Computed values

According to r²SCAN+D3(BJ), Ti at the Bi position (TiBi) (next to 6 Te) in Bi2Sb4Se3Te6 in P3m1, trigonal (1 out of 6) has a cell spin magnetic moment of 0.999 Bohr magnetons and a highest spin magnetic moment among all atomic sites of 0.938 Bohr magnetons.

At the DFT (r2SCAN) level, Pb at the Na position (PbNa) (site 2 of 2) in Na2CdTiO4 in I-4, tetragonal (doped with 25% lead) shows a cell spin magnetic moment of 1 Bohr magnetons and a highest spin magnetic moment among all atomic sites of 0.129 Bohr magnetons.

According to optPBE-vdW, Pb substituting for Ga in TaV2Ga in P4/mmm (1 in 8) (remark: doubtful: it includes the strain energy of another functional's geometry) has a substitution energy of 1.84 eV.

At the vdW-DF2 level, Cd6MgMnS4Se4 in P2/m, monoclinic shows a DOS near EF (about ±0.4 eV) of 0.142 states/eV per atom, a DOS spin polarization near EF of 52.75 %, a highest spin magnetic moment among all atomic sites of 4.163 Bohr magnetons and a mixing energy relative to Cd3MnS2Se2 and Cd3MgS2Se2 in the R-3m structure of -2.844 meV per atom.

According to GAM, S at the N position (SN) (6-fold site) in Sr2BN2F in Pnma, orthorhombic (1 out of 16) has a cell spin magnetic moment of 0.999 Bohr magnetons and a highest spin magnetic moment among all atomic sites of 0.225 Bohr magnetons.

According to DFT (r2SCAN), Al at the vanadium position (Al(V)) in MgVO3 in Cmcm, orthorhombic (1 out of 8) has a cell parameter a of 5.241 Å, a cell length b of 10.10 Å, a unit cell dimension c of 5.188 Å, a mean shortest interatomic distance from the doping site of 1.671 Å and a relative change in volume per atom of -0.967 %.

At the DFT-PBEsol level, Rb2Li4Ac2BiSb3 in Cm, monoclinic shows a polycrystalline longitudinal elastic wave velocity vl of 3.042 km/s, a polycrystalline transverse sound velocity of 1.881 km/s and a Debye temperature ΘD from the average sound velocity of 195.7 K.

According to BLYP, La8IrRuZn6 in Cmmm has a DOS near EF (about ±0.4 eV) of 0.786 states/eV per atom.

According to PET-OMAD-S (machine-learned potential), the (001) surface of HfB12 in Fm-3m (7.3 Å film) has a surface energy per unit area of 3.52 J/m2.

According to DFT-PBEsol, a neutral K vacancy in K2VFCl4 in P4/mmm (32-atom cell, from the pure elements) has a formation enthalpy of 3.38 eV.

At the HLE17 level, a 2D slab of CrSCl in P3m1, trigonal (number of layers: 3) shows a highest spin magnetic moment among all atomic sites of 3.426 Bohr magnetons.

At the hybrid DFT (HSE06) level, a neutral Mn vacancy in Na3Mn2SbO6 in C2/m (48-atom cell, from the pure elements) shows a formation enthalpy of 3.42 eV.

According to HISS, the (100) surface of LaYBi in P4/nmm (11.5 Å film) has a DOS near EF (about ±0.2 eV) of 0.815 states/eV per atom.

According to DFT (r2SCAN), O substituting for N in rock-salt YN in Fm-3m (1 in 16) has a cell parameter a of 4.888 Å, an average bond length at the dopant site (6 nearest neighbors) of 2.480 Å and a relative change in volume per atom of -0.523 %.

According to hybrid DFT (HSE06), Al at the Ge position (AlGe) in Ca3PdIn3Ge2 in P31m, trigonal (1 out of 6) has a DOS near EF (about ±0.4 eV) of 0.315 states/eV per atom.

According to TASK, a neutral missing Au atom (VAu) (site 1 of 2) in Sr2Au6AgZn in C2/m, monoclinic (30-atom host supercell) has a DOS near EF (about ±0.4 eV) of 0.314 states/eV per atom.

According to DFT (r2SCAN), Pb substituting for Sn in In4Sn in C2/m (1 in 6) has a DOS near EF (about ±0.4 eV) of 0.444 states/eV per atom.

At the DFT (r2SCAN) level, W at the Mo position (W(Mo)) (site 2 of 2) in V5Mo3 in P4/mmm, tetragonal (1 out of 12) shows a cell parameter a of 3.044 Å, a unit cell dimension c of 12.13 Å, an average bond length at the dopant site (8 nearest neighbors) of 2.640 Å and a relative change in volume per atom of 0.086 %.

According to HSE12s, Y6SiTe3S2 in C2/m, monoclinic has a DOS near EF (about ±0.4 eV) of 0.327 states/eV per atom.

According to DFT-PBEsol, LaFeSi2 in R-3m, rhombohedral has a DOS near EF (about ±0.2 eV) of 0.792 states/eV per atom and a mean Fermi speed of 3.311 10⁵ m/s.

At the DFT (r2SCAN) level, Ta at the Ti position (TaTi) in TiNb6Ga in Amm2, orthorhombic (1 out of 4) shows a DOS near EF (about ±0.4 eV) of 0.981 states/eV per atom.

At the OFR2 level, a neutral missing Sc atom (VSc) in ScHfN2 in R-3m, rhombohedral (28 atoms per supercell, pure elements as reference) (remark: doubtful: it includes the strain energy of another functional's geometry) shows a formation enthalpy of 3.68 eV.

According to BEEF-vdW, TiCo2P2(11-20) surface in P-3m1, trigonal (t_film = 7.2 Å) (remark: doubtful: it includes the strain energy of another functional's geometry) has a surface energy per unit area of 1.91 J/m2.

At the DFT (r2SCAN) level, Ta4CoP in I422, tetragonal shows a cell parameter a of 6.112 Å and a unit cell dimension c of 4.930 Å.

At the DFT-PBEsol level, YbPd3Pt2 in Cmmm (remark: doubtful: the cell and its end members may not have kept one structure) shows a mixing energy relative to YbPt5 and YbPd5 in the P6/mmm structure of -29.77 meV per atom.

At the DFT (LDA) level, RbK2H2F(1 1 0) surface in I4/mmm, tetragonal (t_film = 5.6 Å) (remark: doubtful: it includes the strain energy of another functional's geometry) shows a surface energy per unit area of 0.24 J/m2.

At the HISS+SOC level, the (100) surface of Zr2TiO6 in P42/mnm (4.8 Å film) shows an ionization potential of 9.51 eV.

At the rVV10 level, a sheet of HRhS2 in Pmn21 (3 layers) shows an ionization potential of 5.49 eV.

At the r²SCAN+D3(BJ)-ATM level, a neutral missing Ge atom (VGe) in a sheet of Ge2PtS2Te2 (35 atoms per supercell, pure elements as reference) (remark: doubtful: it includes the strain energy of another functional's geometry) shows a formation enthalpy of 2.53 eV.

According to DFT-PBEsol, a neutral missing F atom (VF) in LiF2H in R-3m, rhombohedral (32-atom host supercell) has a cell spin magnetic moment of 1 Bohr magnetons and a highest spin magnetic moment among all atomic sites of 0.358 Bohr magnetons.

According to DFT (r2SCAN), PdNiF6 in R-3, rhombohedral has a highest spin magnetic moment among all atomic sites of 1.703 Bohr magnetons.

At the hybrid DFT (HSE06) level, PdNiTe(0 1 0) surface in Pnma, orthorhombic (t_film = 7.5 Å) (remark: doubtful: it includes the strain energy of another functional's geometry) shows a surface energy per unit area of 0.88 J/m2.